{"formula": "pristine bixbyite In2O3(111)", "case": "etch step *OH + *OH → *O + H2O(g) (H2O forming from OH and a neighbouring OH; once the site has reacted with 2 HBr), simulation cell of 1.78 nm²", "xc": "rev-vdW-DF2//r²SCAN+rVV10", "remark": "not checked against measurements; a better way to the gas may need less; the product is barely a minimum", "desorption energy of the gaseous product [eV]": 1.12}
{"formula": "Ge(100)-(2×1) with H-Ge-Ge-H surface dimers", "case": "reaction Ge-H* + SiH(NMe2)3 → Ge-SiH(NMe2)2* + HNMe2 (ligand exchange on a hydrogen-ended surface), A = 1.28 nm² per surface cell", "xc": "RPBE//r²SCAN+rVV10", "remark": "not checked against measurements; includes a rearrangement after desorption", "desorption energy of the gaseous product [eV]": -0.69}
{"formula": "amorphous SiO2 with a surface F coverage of 4.1 nm⁻²", "case": "etch step (*O)SiF3 + FNO(g) → *ONO + SiF4(g) (FNO breaking the last Si-O back bond; once the site has reacted with 2 HF), reaction site: Si, initial bonds to F: 1.56, 1.57 and 1.57 Å, to O: 1.60 Å, bond broken: 1.60 Å, cell area: 1.45 nm²", "xc": "HSE06-D3(BJ)//r²SCAN+rVV10 with a CCSD(T) cluster correction", "remark": "not checked against measurements; a better way to the gas may need less; one patch of a glass that a learned potential made; one site of one small amorphous model; the surface is metastable, as it has a lower form", "desorption energy of the gaseous product [eV]": 0.16}
{"formula": "amorphous Al2O3 surface with an OH density of 7.2 nm⁻²", "case": "etch step *Al + *OH + HF(g) → *Al-F + H2O(g) (HF turning OH into H2O), surface area of 1.11 nm² per cell", "xc": "rev-vdW-DF2//r²SCAN+rVV10", "remark": "not checked against measurements; a better way to the gas may need less; one patch of a glass that a learned potential made; other bonds change too; the surface is metastable, as it has a lower form", "desorption energy of the gaseous product [eV]": 0.80}
{"formula": "a-Si3N4 with 4.3 NH2/nm² and 4.3 NH/nm²", "case": "etch step (*N)2(*NH)SiF + HF(g) + NH3(g) → (*N)(*NH)SiF2 + *NH + NH3(g) (HF breaking the Si-N back bond (to *N), with NH3 as the proton's relay), Si site with initial bond lengths Si-F 1.61 Å and Si-N 1.70, 1.78, 1.82 Å, breaking the 1.78 Å bond, 1.16 nm² cell", "xc": "rev-vdW-DF2//r²SCAN+rVV10", "remark": "not checked against measurements; a better way to the gas may need less; its edge-sharing tetrahedra may be unusually reactive; one patch of a glass that a learned potential made; one site of one small amorphous model; other bonds change too; the surface is metastable, as it has a lower form", "desorption energy of the gaseous product [eV]": 0.22}
{"formula": "amorphous Si2N2O with 1.7 NH2, 3.4 OH and 3.4 NH per nm²", "case": "etch step (*N)(*O)2Si(NH2) + HF(g) + H2O(g) → (*N)(*O)SiF(NH2) + *OH + H2O(g) (HF breaking the Si-O back bond, with H2O as the proton's relay), at the Si that starts bonded to O at 1.63, O at 1.64, N at 1.71 and N at 1.72 Å, whose 1.63 Å bond breaks, 1.18 nm² cell", "xc": "r²SCAN+rVV10", "remark": "not checked against measurements; a better way to the gas may need less; its edge-sharing tetrahedra may be unusually reactive; one patch of a glass that a learned potential made; one site of one small amorphous model; the surface is metastable, as it has a lower form", "desorption energy of the gaseous product [eV]": 0.96}
{"formula": "θ-phase TaN(0001) with one monolayer of NH occupying the lattice sites of the next N layer", "case": "reaction N-H* + Ta(NtBu)(NEtMe)3 → N-Ta(NtBu)(NEtMe)2* + HNEtMe (first ligand exchange), A = 0.89 nm² per surface cell", "xc": "RPBE//r²SCAN+rVV10", "remark": "not checked against measurements; includes a rearrangement after desorption; its electronic state is in doubt", "desorption energy of the gaseous product [eV]": -1.44}
{"formula": "unpassivated InP(110) surface", "case": "etch step *In + *PH2 + HBr(g) → *In-Br + PH3(g) (HBr turning PH2 into PH3; once the site has reacted with 2 HBr), surface area of 1.47 nm² per cell", "xc": "RPBE//r²SCAN+rVV10", "remark": "not checked against measurements; a better way to the gas may need less; the reference surface relaxed to a lower form", "desorption energy of the gaseous product [eV]": 0.49}